Ca₂P₆O₁₇ [P2₁, #4]
functional: r2SCAN meta-GGA
net magnetization: 0.0 μB per atom

Sr7Bi3O2 [I4/mmm]
functional: r2SCAN meta-GGA
net magnetization: 0.0 μB per atom

YCo2B2 [I4/mmm]
functional: r2SCAN+rVV10
net magnetization: 0.0 μB per atom

HfNbSn [Cmce, #64]
functional: r2SCAN meta-GGA
net magnetization: 0.0 μB per atom

Li₃Mg₄Ga [R-3m, #166]
functional: r2SCAN+rVV10
net magnetization: 0.0 μB per atom

AlTi₂O₅ [Cmcm, #63]
functional: r2SCAN meta-GGA
net magnetization: 0.1 μB per atom

Mg₃HgO₄ [Pm-3m, #221]
functional: r2SCAN+rVV10
net magnetization: 0.0 μB per atom

Th₂Se₃ [Pnma, #62]
functional: r2SCAN meta-GGA
remark: the magnetic order is undecided
net magnetization: 0.1 μB per atom

alpha-As2Te3 [C2/m]
functional: r2SCAN+rVV10
net magnetization: 0.0 μB per atom

Cu3AsTe4 [I-42m]
functional: r2SCAN+rVV10
net magnetization: 0.0 μB per atom

SrRhBi [P2₁/c, #14]
functional: r2SCAN+rVV10
net magnetization: 0.0 μB per atom

Sc₃AgO [Imma, #74]
functional: r2SCAN meta-GGA
net magnetization: 0.0 μB per atom

Y₃Ni₂Zn₉ [Immm, #71]
functional: r2SCAN+rVV10
net magnetization: 0.0 μB per atom

Pt3Si [Pnma]
functional: r2SCAN meta-GGA
net magnetization: 0.0 μB per atom

BaCu₂(AsO₄)₂ [P2₁/c, #14]
functional: r2SCAN meta-GGA
net magnetization: 0.0 μB per atom

Ba2AuBi [Fm-3m]
functional: r2SCAN+rVV10
net magnetization: 0.0 μB per atom

HgCd₄Se₅ [R3m, #160]
functional: r2SCAN+rVV10
net magnetization: 0.0 μB per atom

CuMg₃O₄ [I4/mmm, #139]
functional: r2SCAN meta-GGA
remark: the magnetic order is undecided
net magnetization: 0.1 μB per atom

In₄SnSe₈ [P-4, #81]
functional: r2SCAN+rVV10
net magnetization: 0.0 μB per atom

CdAs₂ [Pna2₁, #33]
functional: r2SCAN+rVV10
net magnetization: 0.0 μB per atom

Y₂HfO₅ [Cmcm, #63]
functional: r2SCAN meta-GGA
net magnetization: 0.0 μB per atom

CuGeAsTe [Pmn2₁, #31]
functional: HSE06 hybrid DFT
net magnetization: 0.0 μB per atom

CdBiAs [P1, #1]
functional: r2SCAN+rVV10
net magnetization: 0.0 μB per atom

Th₂AlH₄ [I4/mcm, #140]
functional: r2SCAN meta-GGA
net magnetization: 0.0 μB per atom

Ta2Nb2C3 [C2/m]
functional: r2SCAN meta-GGA
net magnetization: 0.0 μB per atom

Bi₂Sb₂S₃ [R-3m, #166]
functional: optB86b-vdW
net magnetization: 0.0 μB per atom

Li4Zn(AsO4)2 [P21/c]
functional: r2SCAN+U
net magnetization: 0.0 μB per atom

Hf₃Sn [I4/mmm, #139]
functional: r2SCAN meta-GGA
net magnetization: 0.0 μB per atom

DyNi₄Si [Cmmm, #65]
functional: r2SCAN meta-GGA
remark: 4f moments left out
net magnetization: 0.0 μB per atom

Sc₂VO₄ [C2/m, #12]
functional: r2SCAN+U
net magnetization: 0.0 μB per atom

TaVB₃ [Cmcm, #63]
functional: r2SCAN meta-GGA
net magnetization: 0.0 μB per atom

Sc3PbB [Pm-3m]
functional: r2SCAN meta-GGA
net magnetization: 0.0 μB per atom